Simulation summary

Crystal  Symmetry  System  Method  Remark  Result
BaGa$_3$ (10$\bar{1}$1) surface  P6$_3$/mmc  7.3 Å film  DFT-HSE06  -  density of states within about 0.2 eV of the Fermi energy 0.384 states/eV per atom
Cu$_2$CdI$_4$  Fmm2  -  PET-OMat-S (machine-learned potential)  -  cell volume per atom 34.2 Å³/atom
NiAgCu2Al6  P3m1  Fe substituting for Ni, 1 in 4  DFT-r2SCAN  -  substitution energy 0.60 eV
Hf$_2$PdSi$_2$ (100) surface  Immm  5.7 Å film  DFT (LDA)  -  density of states within about 0.2 eV of the Fermi energy 0.634 states/eV per atom
Ti$_2$FeRh$_2$CuAl$_2$  P$\bar{4}$m2  neutral titanium on the iron site ($\mathrm{Ti_{Fe}}$), 32-atom cell, from the pure elements  r2SCAN+rVV10  doubtful: it includes the strain energy of another functional's geometry  E$_{form}$ -0.14 eV
Ti$_4$Au$_4$AlIn$_3$  Imm2  -  DFT-r2SCAN  doubtful: the average over energy may be far from the value at the Fermi level itself, and can even change the other way  density of states within about 0.4 eV of the Fermi energy 0.808 states/eV per atom
Ag$_2$CdP$_2$S$_6$  C2/c  atomically thin sheet, 2 layers  rVV10  -  cleaving energy 0.38 J/m²
Ta7Cu6  R-3m  Zr substituting for Ta (12-fold site), 1 in 28  DFT-PBEsol  -  substitution energy 0.19 eV